Calculated properties

[r2SCAN] LiSnAs (R3m): volume = 24.4 Å³/atom
[Boltzmann equation in PET-MAD, on a structure that the potential relaxed and DFT didn't] monoclinic Ag2ZnSiO4 (P2/c, monoclinic), temperature: 300: share of the lattice thermal conductivity that is tunnelling between modes at 300 K by the Boltzmann equation in a learned potential = 5 %, share of the heat-carrying phonons' scattering that is by four-phonon collisions at 300 K by the Boltzmann equation in a learned potential = 17 %, free path beyond which half of the heat is carried at 300 K by the Boltzmann equation in a learned potential = 16.9 nm
[r2SCAN] triclinic ScAl3O6 (P1, triclinic): volume = 13.7 Å³/atom
[r²SCAN+rVV10] monoclinic WOBr2 (C2/m, monoclinic): magnetic moment = 0.00 μB/atom